With DLPNO-CCSD(T)/CBS//B3LYP-D4 plus ωB97M-V/SMD solvation, we obtain for the Si–Si oxidation reaction between the HO2⁻ anion and the SiF3–SiH2SiH3 molecular cluster model of silicon in water (3 further explicit waters, etchant at 1 mol/L, multistep oxidation) (remark: this method missed its lab check) a Gibbs energy of the reactant complex relative to the separated reactants (25 °C) of 21.1 kJ/mol, a Gibbs energy of the first intermediate relative to the separated reactants (adduct, 25 °C) of -59.0 kJ/mol, a Gibbs energy of the second transition state relative to the separated reactants (Si-O forms and 3 H transfers, 25 °C) of 16.7 kJ/mol, a Gibbs energy of the second intermediate relative to the separated reactants (adduct, 25 °C) of -25.3 kJ/mol, a Gibbs energy of the third transition state relative to the separated reactants (Si-O breaks, 25 °C) of -28.0 kJ/mol and a Gibbs energy of the third intermediate relative to the separated reactants (adduct, 25 °C) of -56.2 kJ/mol.
Calculations on the band of the antisymmetric Mg-O stretch of O bonded to Hf and three Mg (one mode per cell) at the reacting site after the step O-H* + Hf(NMe2)4 → O-Hf(NMe2)3* + HNMe2 on (111) surface of MgO, hydroxylated with 13.1 bridging OH per nm² (0.9 nm² cell) with r²SCAN+rVV10 (remark: not checked against measurements; the product may have lower forms; less sure, as it couples to atoms that were held) yield an infrared intensity (per cell, field normal to the surface) of 16 km/mol.
Calculations on dissolved Nb in TiSi (space group Pnma) (rich limits set by the pure elements or spontaneous vacancies, ignoring other compounds) with PBEsol on r²SCAN geometries (remark: not checked against measurements; this route is in doubt) yield an equilibrium activation energy of diffusion as an interstitial, from its most stable site (Ti-rich) of 6.37 eV and an equilibrium activation energy of diffusion as an interstitial, from its most stable site (Si-rich) of 8.08 eV.
Calculations on a Ge atom (bonded to 3 Si at 2.40 to 2.55 Å; 2.0 Å from the defect's centre; 7.3 Å into the Si0.75Ge0.25 from the interface) at a Ge vacancy (charge 0; 6.3 Å into the Si0.75Ge0.25 from the interface) in a stack of SiO2-capped Si0.75Ge0.25(001) pseudomorphically strained to silicon with r²SCAN ΔSCF on HSE06 geometries (remark: atoms' shifts narrowly missed their lab check; one small model of the interface; the alloy is an ordered stand-in; not converged with the cell's size) yield a core-level Ge 2p binding-energy shift (relative to the mean line inside the Si0.75Ge0.25 without the defect) of -0.31 eV.
With DFT-PBEsol, we obtain for a single Zn adatom at a close-packed step on the Ta(110) surface (remark: the same calculation in r2SCAN+rVV10 missed its lab check on metal adatoms) an adsorption energy at the step's foot, from the free atom (negative if bound) of -2.258 eV.
With r²SCAN+rVV10, we obtain for layered hexagonal (held flat) AlN with Hf on 6.25% of the cation sites and compensating vacancies on 2.08% of the cation sites (clamped to the wurtzite phase's (0001) plane at -2% biaxial strain, one quasi-random Al44Hf3N48 cell) (remark: not checked against measurements) a lattice constant a of 3.076 Å and a lattice constant c of 4.622 Å.
Calculations on the band of the O-H stretch of OH bonded to Hf (the lower in wavenumber of 2 such; one mode per cell) at the reacting site after the step O-H* + O-Hf(OH)3* → (O)2Hf(OH)2* + H2O (earlier: HfCl4 binds at O-H and loses Cl as HCl, then H2O replaces the grafted group's Cl with OH, releasing HCl (three times)) on a-SiO2 with 4.1 surface OH sites per nm² (1.5 nm² cell) with DFT-PBEsol (remark: not checked against measurements; one small patch, and a learned potential made the glass; the product may have lower forms) yield an infrared intensity (per cell, field normal to the surface) of 5.8 km/mol.
Calculations on an N atom (in C4H13N2Si; bonded to 2 C and Si, and to Zn of the surface) of the adsorbed product of the step SiH(NMe2)3 → SiH(NMe2)2* + NMe2* on clean wz-ZnO(10-10) surface (coverage 0.75 per nm²) with PBEsol ΔSCF on r²SCAN+rVV10 geometries (remark: not checked against measurements; the product may have lower forms) yield a core-level N 1s binding-energy shift (relative to N bonded to 2 C and Si in gaseous SiH(NMe2)3) of 1.19 eV.
With HSE06-D3(BJ)//r²SCAN+rVV10, we obtain for the etch step (*Si)(*SiH)2SiH + NF2(g) → (*Si)(*SiH)2Si• + NHF2(g) (NF2• taking H) on H-terminated Si(110) (one H per surface Si atom) (1.25 nm² cell) (remark: its k-points omit Γ, so the gap may be too wide) a lowest unoccupied level of the slab (after the step, with any gaseous product gone, relative to vacuum) of -3.71 eV.
With RPBE, we obtain for a lone nickel adatom at a close-packed Ni(100) step (remark: the same calculation in r2SCAN+rVV10 missed its lab check on barriers) a hopping barrier on the upper terrace of 0.713 eV, a hopping barrier along the step's foot of 0.404 eV, a barrier for descending the step by a hop, from its upper edge of 0.970 eV, a Ehrlich-Schwoebel barrier by a hop (descent saddle less terrace saddle) of 0.268 eV, a barrier for descending the step by exchange, from its upper edge of 0.816 eV and a Ehrlich-Schwoebel barrier by exchange (descent saddle less terrace saddle) of 0.113 eV.
Calculations on Si on La's site next to Sr on La's site in hexagonal La2O3 (space group P-3m1) (charge +1, spin 1/2, about C1 symmetry, nucleus: La with 7 O at 2.34 to 2.77 Å, 2.77 Å from the atom with the most spin) with r²SCAN on HSE06 geometries (remark: a lower, rearranged state exists) yield a net spin on the atom (in its Voronoi cell) of -0.006 electrons.
With r²SCAN+rVV10//rev-vdW-DF2, we obtain for Cl loss from Ta(CH3)(NH)Cl* to give Ta(CH3)(NH)* and Cl* on the N-terminated (10-11) facet of epsilon-TaN (remark: this method puts whole depositions too far uphill) a reaction energy (each species adsorbed separately) of 0.28 eV.
Calculations on Cu on Ga's site next to interstitial H in zinc-blende GaAs (space group F-43m) (net spin 1 μB at charge 0 and 0 μB at charge -1) with DFT (r2SCAN) (remark: depends on the cell's size; such barriers missed their lab check, and real ones can be far lower) yield a classical capture barrier from the configuration-coordinate curves (electron capture at charge 0) of 1.54 eV and a Marcus capture barrier (hole capture at charge -1) of 0.04 eV.
With detailed balance with unit sticking on r²SCAN+rVV10//rev-vdW-DF2, we obtain for Ti(C6H6)2(ads) on the mixed Si–Ti termination of C54-TiSi2(131) (unit cell edges a < b < c) (remark: the same calculation in rev-vdW-DF2 missed its lab check on binding energies) a log10 of the desorption rate constant in s⁻¹ (200 °C) of 1.6, a log10 of the desorption rate constant in s⁻¹ (300 °C) of 4.2 and a log10 of the desorption rate constant in s⁻¹ (400 °C) of 6.0.
Calculations on an O atom (bonded to 2 In and 1 Ga; 2.98 Å from the defect) at an O vacancy holding one H (charge +1; as H on metal; the missing O was bonded to 3 In and 1 Zn; nearest metals In at 1.8 Å, Zn at 2.0 Å, In at 2.2 Å, Ga at 3.5 Å and Zn at 3.7 Å) in amorphous In-Ga-Zn oxide (In:Ga:Zn = 2:1:2) with HSE06 on r²SCAN geometries (remark: such values missed their lab check; a learned potential made the glass; includes a lasting rearrangement of the glass) yield a quadrupole coupling C_Q of ¹⁷O of 5.25 MHz.
With rev-vdW-DF2, we obtain for BH2OC(CF3)(CHC(CF3)(O)) adsorbed on the Ir (111) facet (remark: this method missed its lab check; a bond is so stretched that an adsorbate may be little more than its pieces; a lower, chelated state may have been missed; some starts fell apart, so it may be short-lived) an adsorption energy (negative if bound) of -2.24 eV.